Calculated properties

Calculations on LaOsGeSi in P2_1/m with DFT-r2SCAN yield an E_f of -0.80 eV/atom.